Calculations on Y-site Sc (Sc_Y) in cubic Ba₂YPdO₆ (Fm3̄m) (1 of 4 replaced) with PBEsol yield a density of states within about 0.4 eV of the Fermi level of 0.714 states/eV per atom.

Calculations on tetragonal Na₂HgSe₂ (I4/mmm) with evGW0@r²SCAN yield a theoretical widest gap near the Fermi level of 2.786 eV and a theoretical gap between filled and empty levels of 2.786 eV.

Calculations on monoclinic SrIr₄Zn₈ (C2/m) with r²SCAN yield a density of states within about 0.4 eV of the Fermi level of 0.384 states/eV per atom.

Calculations on the (11-20) surface of BaAgF6 (R-3m) (11.3 Å film) with r²SCAN yield a surface energy of 0.20 J/m2.